Calculated properties

We ran r2SCAN+D3(BJ) on RuN₃O₃Br in P6₃mc and found that its cell volume per atom is 18.4 A^3/atom. When Ni3Au in P63/mmc is calculated with MACE-MPA-0 (machine-learned potential), the cell volume per atom is 12.7 A^3/atom. When W3Pt in Pm-3n (-1% biaxial strain in the (001) plane) is calculated with PET-OMAD-S (machine-learned potential), the cell volume per atom is 15.3 A^3/atom. We ran MEAM (force field) on MnCo in Pm-3m (uniaxial strain ∥ [001]: +4.5%) and found that its cell volume per atom is 11.4 A^3/atom.